First-principles data

| Crystal | Symmetry | Case | Method | Remark | Result | measured |
|---|---|---|---|---|---|---|
| Ge2SbGaSe5 | P3m1 | - | DFT-LDA | - | lowest ω_opt(Γ) (< 0 if imaginary) -27.45 cm^-1 | - |
| WMoTe4 | - | sheet, +2% biaxial strain in its plane | Stillinger-Weber (force field) | - | lowest ω_opt(Γ) (< 0 if imaginary) 87.27 cm^-1 | - |
| Li4AgInSn2 | R-3m | - | PET-OMat-S (machine-learned potential) | - | lowest ω_opt(Γ) (< 0 if imaginary) 51.71 cm^-1 | - |
| InGaO3 II | - | +1% uniaxial strain along [0001] | GGA-PBEsol | - | lowest ω_opt(Γ) (< 0 if imaginary) 81.56 cm^-1; direction-averaged optical dielectric constant 4.566; n_avg (long-wavelength limit, mean over directions) 2.137 | - |
| KScCo2O6 | P4/mmm | - | MACE-MPA-0 (machine-learned potential) | - | lowest ω_opt(Γ) (< 0 if imaginary) -223.0 cm^-1 | - |
| α′-Ag3In | Pm-3m | +1% uniaxial strain along [001] | GGA-PBE | doubtful: the k-mesh, or the interpolation on it, may be too coarse | lowest ω_opt(Γ) (< 0 if imaginary) 83.48 cm^-1 | - |
| In6P3As2Sb | P-4m2 | - | SevenNet-l3i5 (machine-learned potential) | - | lowest ω_opt(Γ) (< 0 if imaginary) 37.24 cm^-1 | - |
| GeSi3O8 | C2 | - | GGA-PBEsol | - | lowest ω_opt(Γ) (< 0 if imaginary) 50.78 cm^-1 | - |
| delafossite CuInO2 | R-3m | +0.75% biaxial strain in the (11-20) plane | GGA-PBE | - | lowest ω_opt(Γ) (< 0 if imaginary) 116.9 cm^-1 | - |
| LaIr3Ge2 | P6/mmm | +1.5% uniaxial strain along [1-100] | r²SCAN | - | lowest ω_opt(Γ) (< 0 if imaginary) 48.69 cm^-1 | - |
| rhombohedral perovskite potassium niobium oxide | - | - | GGA-PBE | - | lowest ω_opt(Γ) (< 0 if imaginary) 173.7 cm^-1 | - |
| stannic oxide (SnO2) | P63mc | +4.5% biaxial strain in the (0001) plane | PBE+D3(BJ) | - | lowest ω_opt(Γ) (< 0 if imaginary) 59.23 cm^-1 | - |
| TiCu | R-3m | - | MACE-MPA-0 (machine-learned potential) | - | lowest ω_opt(Γ) (< 0 if imaginary) 116.5 cm^-1 | - |
| La2RuVO6 | P4/mmm | - | MACE-MPA-0 (machine-learned potential) | - | lowest ω_opt(Γ) (< 0 if imaginary) -101.4 cm^-1 | - |
| HgAs2O6 | P-31m | +0.75% biaxial strain in the (0001) plane | PET-OMat-S (machine-learned potential) | - | lowest ω_opt(Γ) (< 0 if imaginary) 94.29 cm^-1 | - |
| cubic lead zirconium oxide | - | - | GGA-PBE | - | lowest ω_opt(Γ) (< 0 if imaginary) -125.1 cm^-1; direction-averaged optical dielectric constant 6.829; n_avg (long-wavelength limit, mean over directions) 2.613; birefringence Δn (n_e − n_o) 0.000 | PbZrO3 (Pbam): electronic permittivity = 4.8, refractive index = 2.18 (at 589 nm, middle principal value) |
| HfZrCN | P4/mmm | at 1.5 GPa | GGA-PBEsol | - | lowest ω_opt(Γ) (< 0 if imaginary) 188.3 cm^-1 | - |
| SiGe | R-3m | -0.5% biaxial strain in the (0001) plane | PET-MAD-S 1.6 (machine-learned potential) | - | lowest ω_opt(Γ) (< 0 if imaginary) 81.17 cm^-1 | - |
| Hg2SSe | P3m1 | -3% biaxial strain in the (0001) plane, other dimensions held | WC | - | lowest ω_opt(Γ) (< 0 if imaginary) 10.28 cm^-1 | - |
| Pt2Mo-type VNi2 | Immm | - | GGA-PBEsol | - | lowest ω_opt(Γ) (< 0 if imaginary) 191.0 cm^-1 | - |
| RuAg2Co3 | P3m1 | - | MACE-MPA-0 (machine-learned potential) | - | lowest ω_opt(Γ) (< 0 if imaginary) 39.69 cm^-1 | - |
| zirconium trisulphide (ZrS3) | P21/m | +2% biaxial strain in the (001) plane | MACE-MPA-0+D3(BJ) (machine-learned potential) | - | lowest ω_opt(Γ) (< 0 if imaginary) 58.34 cm^-1 | - |
| SnSi4C5 | I-4m2 | +1.5% biaxial strain in the (001) plane, other dimensions held | GGA-PBE | - | lowest ω_opt(Γ) (< 0 if imaginary) 140.2 cm^-1 | - |
| WMoS2Se2 | P-6m2 | - | MACE-MPA-0+D3(BJ) (machine-learned potential) | - | lowest ω_opt(Γ) (< 0 if imaginary) 19.28 cm^-1 | - |